Computed values

Compound; Space group; System; Method; Result
Al5GaN5P; P3m1; -; LDA; "lattice parameter a 3.185 Å; lattice parameter c 15.78 Å"
BiNb6Sb; Pm-3; -; r2SCAN; "transverse sound velocity v_t of the polycrystalline aggregate 2.821 km s⁻¹; θ_D from elastic constants 353.1 K"
GeAlAsSe; P4/mmm; (110) surface, 5.5 Å film; optB88-vdW; average DOS within approximately ±0.2 eV of the Fermi level 0.218 states/eV per atom
WNb2CN2; P3m1; (11-20) surface, 7.4 Å film; r2SCAN; average DOS within approximately ±0.2 eV of the Fermi level 0.500 states/eV per atom